DFT results

When Co on Si's site in 3C-SiC (F-43m) (net spin 3 μB at charge 0 and 4 μB at charge -1, in a metastable form at charge 0) is calculated with HSE06 + one-dimensional multiphonon theory (remark: the spin is unsure; from an extrapolated curve; other routes probably dominate; such values missed their lab check badly, and real capture can be far faster), the direct multiphonon capture cross-section at 300 K (hole capture at charge -1) is 9.4e-17 cm², the direct multiphonon capture cross-section at 150 K (hole capture at charge -1) is 1.4e-16 cm², the direct multiphonon capture cross-section at 450 K (hole capture at charge -1) is 1e-16 cm², the direct multiphonon capture coefficient at 300 K (hole capture at charge -1) is 8.4e-10 cm³/s and the activation energy of the capture cross-section near 300 K (hole capture at charge -1) is 0.00 eV.